| compound | space group | functional | result |
|---|---|---|---|
| FrBiTe2 | R-3m | HSE06 | calculated minimum direct band gap 1.81 eV; bandgap calculated with spin–orbit coupling (SOC) 0.76 eV; calculated minimum direct band gap with spin-orbit coupling 0.92 eV |
| Li3Ni3MnO8 | P-1 | HSE06 | calculated minimum direct band gap 2.15 eV |
| TlCo(SO4)2 | C2/m | r2SCAN+U | calculated minimum direct band gap 1.30 eV; bandgap calculated with spin–orbit coupling (SOC) 1.19 eV |
| HgMnPoO6 | P312 | HSE06 | calculated minimum direct band gap 1.60 eV; bandgap calculated with spin–orbit coupling (SOC) 1.35 eV |